Computed values

| formula | case | method | remark | result |
|---|---|---|---|---|
| amorphous Si3N4 with 4.3 NH2 and 4.3 NH per nm², carrying the product of N-H* + MoCp2H2 → N-MoH2(C5H5)* + CpH | reaction MoH2(C5H5)* + H2 → MoH3* + CpH, 1.16 nm² cell | r2SCAN+rVV10 | its edge-sharing tetrahedra may be unusually reactive; one patch of a glass that a learned potential made; the slab has a lower form | final-state (FS) bond length of the new Mo–H bond 1.69 angstrom |
| bare W(110) | (diisopropylamino)silane adsorbed on a full inhibitor layer of butanethiol (bound by BuSH → C4H9S* + ½ H2; 6.1 per nm²), less one molecule per cell,, 1.48 nm² cell, gas at 10 Pa | transition-state theory on r2SCAN+rVV10 | not checked against measurements; the reference layer relaxed to a lower form; with estimated vibrations | log₁₀ of the equilibrium fractional surface coverage of the undissociated molecule at 250 °C, reactions excluded -9.7 |
| pristine TiN(100) | reaction MoCl5 → MoCl4* + Cl* at a full inhibitor layer of pentanenitrile (bound by BuCN → C5H8N* + ½ H2; 2.8 per nm²), less one molecule per cell,, 10 Pa gas pressure, 1.78 nm² cell | transition-state theory on r2SCAN+rVV10 | not checked against measurements; an unconfirmed saddle; its electronic state is in doubt; the product can fall back, so it assumes a further step that takes 1 s; with estimated vibrations | base-10 logarithm of the per-site net rate in s⁻¹ at 250 °C, assuming no competing reactions 1.2; base-10 logarithm of the per-site net rate in s⁻¹ at 400 °C, assuming no competing reactions 1.0; base-10 logarithm of the per-site net rate in s⁻¹ at 550 °C, assuming no competing reactions 1.0 |
| amorphous HfO2 with 6.7 OH per nm² | (cyclopentadienyl)tris(dimethylamido)zirconium adsorbed on a full inhibitor layer of aniline (bound by aniline + OH* → C6H6N* + H2O; 4.2 per nm²), 1.19 nm² cell | ωB97M-V//r2SCAN+rVV10 | not checked against measurements; one patch of a glass that a learned potential made | energy of molecular adsorption, with negative values meaning bound -0.86 eV |
| unpassivated a-Al2O3 slab without adsorbates | tricarbonyl(trimethylenemethane)ruthenium adsorbed on a full inhibitor layer of aniline (bound by aniline → C6H6N* + H*; 2.7 per nm²), less one molecule per cell,, 1.11 nm² surface unit cell | transition-state theory on rev-vdW-DF2//r2SCAN+rVV10 | not checked against measurements; one patch of a glass that a learned potential made; with estimated vibrations | activation energy for molecular desorption from the Arrhenius equation at 250 °C 0.74 eV; 150 °C rate constant for desorption as the intact molecule, as log10(k/s⁻¹) 8.7; 250 °C rate constant for desorption as the intact molecule, as log10(k/s⁻¹) 10.4; 350 °C rate constant for desorption as the intact molecule, as log10(k/s⁻¹) 11.6 |
| amorphous SiO2 with 4.1 OH per nm² | reaction OH* + Si(OH)(OtBu)3 → C12H27O4Si* + H2O (Si(OH)(OtBu)3 = tris(tert-butoxy)(hydroxy)silane) at a full inhibitor layer of (dimethylamino)trimethylsilane (bound by SiMe3(NMe2) + H* → SiC3H9* + C2H7N; 2.8 per nm²), 1.45 nm² cell, gas at 10 Pa | transition-state theory on r2SCAN+rVV10 | not checked against measurements; one patch of a glass that a learned potential made; the slab has a lower form; with estimated vibrations | base-10 logarithm of the per-site net rate in s⁻¹ at 150 °C, assuming no competing reactions -27.7; base-10 logarithm of the per-site net rate in s⁻¹ at 250 °C, assuming no competing reactions -23.0; base-10 logarithm of the per-site net rate in s⁻¹ at 350 °C, assuming no competing reactions -19.9 |
| (2×2) oxygen-covered Ru(0001) surface (¼ ML in threefold hcp sites) | reaction Ru(EtCp)2 → C14H17Ru* + H* (by C-H scission, on the surface's metal atoms; Ru(EtCp)2 = bis(ethylcyclopentadienyl)ruthenium) at a full inhibitor layer of butanethiol (bound by BuSH → C4H9S* + ½ H2; 5.7 per nm²), 10 Pa gas pressure, 1.76 nm² cell | transition-state theory on r2SCAN+rVV10 | not checked against measurements; from a constrained structure, not a true saddle; with estimated vibrations | log10 of the forward prefactor in s⁻¹ at 250 °C, with the adsorbed state as the initial state 14.1; log10 of the rate constant from the adsorbed state in s⁻¹ at 250 °C -39.3 |
| hydroxylated rutile SnO2(110) (4.7 terminal and 4.7 bridging OH per nm²) | MoF6 adsorbed, 1.29 nm² surface unit cell | rev-vdW-DF2//r2SCAN+rVV10 | not checked against measurements; includes a surface proton's move; sensitive to the slab's thickness | energy of molecular adsorption, with negative values meaning bound -0.85 eV |
| Cu2O(100) with 5.6 bridging OH per 100 Å² (model for the native oxide on copper) | bis(ethylcyclopentadienyl)ruthenium adsorbed on a full inhibitor layer of 3-hexyne (bound by hexyne + H* → C6H11*; 2.8 per nm²), 1.43 nm² surface unit cell | transition-state theory on r2SCAN+rVV10 | not checked against measurements; with estimated vibrations | activation energy for molecular desorption from the Arrhenius equation at 250 °C 0.66 eV; log10 of the pre-exponential for desorption of the adsorbed molecule without reaction, in s⁻¹, at 250 °C 18.2; 150 °C rate constant for desorption as the intact molecule, as log10(k/s⁻¹) 10.3; 250 °C rate constant for desorption as the intact molecule, as log10(k/s⁻¹) 11.9; 350 °C rate constant for desorption as the intact molecule, as log10(k/s⁻¹) 12.9 |
| bare Mo(110) | Mo(CO)6 adsorbed on a full inhibitor layer of iodoethane (bound by EtI → C2H5* + I*; 2.6 per nm²), 1.54 nm² cell | optB88-vdW//r2SCAN+rVV10 | not checked against measurements; it binds more strongly between the inhibitors; the inhibitors move aside, over an unknown barrier | energy of molecular adsorption, with negative values meaning bound -0.64 eV |
| bare Cu(111) | reaction [C2H3O2]* + HfI4 → I* + [C2H3O2]HfI3* at a full inhibitor layer of acetic acid (bound by AcOH → C2H3O2* + ½ H2; 6.7 per nm²), 1.48 nm² cell | r2SCAN+rVV10 | not checked against measurements; the top may be a constrained point on the way into the layer | transition-state energy referenced to the reactants at infinite separation -0.24 eV |
| bare TiSi2(001) in the C54 phase | reaction Hf(MeCp)2Me(OMe) → Hf(MeCp)2(OMe)* + Me* (Hf(MeCp)2Me(OMe) = methoxo(methyl)bis(methylcyclopentadienyl)hafnium), 1.57 nm² surface unit cell | rev-vdW-DF2//r2SCAN+rVV10 | not checked against measurements; its electronic state is in doubt; other bonds change too; the slab has a lower form | reaction energy to the adsorbed products, relative to the separated reactants -2.52 eV |